Calculated properties

Q: What does DFT (r2SCAN) give for NiRhCuSb (F-43m, #216)?
A: The mean Bader charge (Ni) is -0.03 e, the mean Bader charge (Rh) is -0.57 e, the mean Bader charge (Cu) is 0.19 e and the mean Bader charge (Sb) is 0.42 e.

Task: estimate the DFT (r2SCAN) result for MoMnRhSi (F-43m, #216).
Answer: colour CIELAB (L*) 80, colour CIELAB (a*) -1, colour CIELAB (b*) 4 and colour CIELAB (C*) 4

Task: estimate the r2SCAN+U shifted to the HSE06 gap result for CaPbCoF6 (P-31c, #163).
Answer: refractive index at long wavelengths 1.57, electronic permittivity 2.48, refractive index at 589 nm 1.59, birefringence at long wavelengths 0.015, birefringence at 589 nm 0.015 and Abbe number 48

Task: estimate the DFT (r2SCAN) result for TiPd5Ge (P4/mmm, #123).
Answer: nearest neighbours (Pd–Ge) 2.51 Å, nearest neighbours (Pd–Pd) 2.75 Å and nearest neighbours (Ti–Pd) 2.75 Å

Q: What does r2SCAN+rVV10 give for KAg2Br4 (C2/c)?
A: The electrons per atom (filled shells, K 3p) is 6.0, the band centre from the Fermi level (filled shells, K 3p) is -12.94 eV, the electrons per atom (filled shells, Ag 4d) is 9.8, the band centre from the Fermi level (filled shells, Ag 4d) is -3.07 eV, the electrons per atom (filled shells, Br 4p) is 5.5 and the band centre from the Fermi level (filled shells, Br 4p) is -2.44 eV.

Q: What does DFT (r2SCAN) give for Mg2HfRh4Ga (P4/mmm, #123)?
A: The states at the Fermi level per eV per atom of its element (Hf 5d) is 0.19, the states at the Fermi level per eV per atom of its element (Rh 4d) is 0.22, the states at the Fermi level per eV per atom of its element (Ga 4s) is 0.009 and the states at the Fermi level per eV per atom of its element (Ga 4p) is 0.19.

Q: What does r2SCAN+rVV10 give for C14H10F2N2 (P21/c)?
A: The formation energy is -0.10 eV per atom.

Q: What does DFT (r2SCAN) give for niobium gallium carbide MAX phase?
A: The field gradient Vzz (Nb) is 3.17 ×10²¹ V/m², the field gradient's asymmetry (Nb) is 0.00, the quadrupole coupling size (Nb) is 24.5 MHz, the highest NQR line (Nb) is 4.09 MHz, the field gradient Vzz (Ga) is -13.6 ×10²¹ V/m² and the field gradient's asymmetry (Ga) is 0.00.

Task: estimate the DFT (r2SCAN) result for Ti2Ta4C3S3 (C2/c, #15).
Answer: electrons per atom (filled shells, S 3p) 4.6 and band centre from the Fermi level (filled shells, S 3p) -5.90 eV

Task: estimate the hybrid DFT (HSE06) result for Mn2PtS6 (C2/m, #12).
Answer: calculated least direct gap 1.21 eV and calculated band gap with spin-orbit coupling 1.07 eV

Task: estimate the r2SCAN+rVV10 result for C37H18Cl12O6P2 (R3, #146).
Answer: electrons per atom (filled shells, O 2p) 4.6, band centre from the valence band top (filled shells, O 2p) -5.20 eV, electrons per atom (filled shells, Cl 3p) 5.0 and band centre from the valence band top (filled shells, Cl 3p) -3.67 eV

Q: What does DFT (r2SCAN) give for Ba4LaPd3O12 (C2/m, #12)?
A: The states at the Fermi level per eV per atom of its element (Ba 5d) is 0.064, the states at the Fermi level per eV per atom of its element (La 5d) is 0.030, the states at the Fermi level per eV per atom of its element (La 4f) is 0.036, the states at the Fermi level per eV per atom of its element (Pd 4d) is 0.88 and the states at the Fermi level per eV per atom of its element (O 2p) is 0.45.